Computed values

With HSE06 on r2SCAN geometries, we obtain for an In atom (with a share of the trapped electrons; neighbours O at 2.13 and 2.27 Å; H at 2.34 Å; nearest metal Zn at 2.58 Å; 2.34 Å from the defect) at an O vacancy holding one H (charge -1; as H on metal; the missing O was bonded to 2 In and 2 Zn; nearest metals Zn at 1.7 Å, Zn at 1.9 Å, In at 2.7 Å, In at 2.7 Å and Ga at 3.2 Å) in amorphous InGaZnO4 (cooled at 270 K/ps) (remark: such values missed their lab check, which had only other elements; a learned potential made the glass; metals trap two of the electrons, and in HSE06 such forms are almost never as stable as charge +1; includes a lasting rearrangement of the glass) a quadrupole coupling C_Q of ¹¹⁵In of -585 MHz and a field-gradient asymmetry η of 0.39.
Calculations on an In atom (bonded to 5 O; to 6 O without the defect; 2.54 Å from the defect) at interstitial H (charge +1; as a hydroxyl; nearest metals Zn at 2.5 Å, In at 2.5 Å, Zn at 2.7 Å, In at 2.8 Å and Ga at 3.5 Å) in amorphous oxide with a metal composition of In:Ga:Zn = 3:1:2 with HSE06 on r2SCAN geometries (remark: such values missed their lab check, which had only other elements; a learned potential made the glass; includes a lasting rearrangement of the glass) yield a quadrupole coupling C_Q of ¹¹⁵In of -81 MHz.
Calculations on an In atom (bonded to 6 O at 2.12 to 2.31 Å) in amorphous In-Ga-Zn oxide (In:Ga:Zn = 4:1:1) (defect-free, quenched sample 2) with LAK on r2SCAN geometries (remark: such values missed their lab check, which had only other elements; a learned potential made the glass) yield a quadrupole coupling C_Q of ¹¹⁵In of -185 MHz.
Calculations on an In atom (bonded to 5 O; to 6 O without the defect; 2.48 Å from the defect) at an O vacancy holding one H (charge +1; as H on metal; the missing O was bonded to 3 In and 1 Zn; nearest metals In at 1.9 Å, Zn at 2.0 Å, In at 2.5 Å, In at 3.1 Å and Zn at 3.5 Å) in amorphous In-Ga-Zn oxide (In:Ga:Zn = 4:2:3) with HSE06 on r2SCAN geometries (remark: such values missed their lab check, which had only other elements; a learned potential made the glass) yield a quadrupole coupling C_Q of ¹¹⁵In of 247 MHz.
With LAK on r2SCAN geometries, we obtain for an In atom (bonded to 6 O; 2.56 Å from the defect) at interstitial H (charge +1; as a hydroxyl; nearest metals Ga at 2.4 Å, In at 2.5 Å, Zn at 2.6 Å, In at 2.6 Å and Zn at 3.0 Å) in amorphous oxide with a metal composition of In:Ga:Zn = 2:1:1 (remark: such values missed their lab check, which had only other elements; a learned potential made the glass; the sign means little, as η is near 1) a quadrupole coupling C_Q of ¹¹⁵In of 179 MHz.
Calculations on an In atom (bonded to 5 O; 2.69 Å from the defect) at interstitial H (charge -1; as a hydroxyl; nearest metals Ga at 2.5 Å, In at 2.7 Å, In at 3.0 Å, In at 3.0 Å and In at 3.3 Å) in amorphous oxide with a metal composition of In:Ga:Zn = 3:1:1 with HSE06 on r2SCAN geometries (remark: such values missed their lab check, which had only other elements; a learned potential made the glass; it may ionize in a larger cell; metals trap two of the electrons, and in HSE06 such forms are almost never as stable as charge +1; includes a lasting rearrangement of the glass) yield a quadrupole coupling C_Q of ¹¹⁵In of -258 MHz.
Calculations on an In atom (bonded to 5 O at 2.10 to 2.18 Å) (the highest in coupling of 3 such) in amorphous In-Ga-Zn oxide (In:Ga:Zn = 10:1:1) (defect-free, quenched sample 2) with r2SCAN with semicore states (remark: such values missed their lab check, which had only other elements; a learned potential made the glass) yield a quadrupole coupling C_Q of ¹¹⁵In of 208 MHz.
Calculations on an In atom (bonded to 5 O; 2.46 Å from the defect) at an O vacancy holding one H (charge -1; as H on metal; the missing O was bonded to 3 In and 1 Zn; nearest metals In at 1.7 Å, In at 2.3 Å, In at 2.5 Å, In at 2.5 Å and Zn at 3.5 Å) in amorphous In-Zn oxide (In:Zn = 1:1) with DFT-r2SCAN (remark: such values missed their lab check, which had only other elements; a learned potential made the glass; it may ionize in a larger cell; metals trap two of the electrons, and in HSE06 such forms are almost never as stable as charge +1; the sign means little, as η is near 1) yield a quadrupole coupling C_Q of ¹¹⁵In of 156 MHz and a field-gradient asymmetry η of 0.91.